[DFT (PBE)] LaSe, (001) film, about 9 Å thick, with Mn for the outermost La: electronic density of states near the Fermi level (within about 0.2 eV) = 0.447 states/eV per atom, spin polarization near the Fermi level = -69.88 %, largest on-site spin moment = 4.315 Bohr magnetons
[r2SCAN meta-GGA] ordered Sn₀.₂₅Si₀.₇₅ (P3m1, #156): atomic volume = 23.5 Å³/atom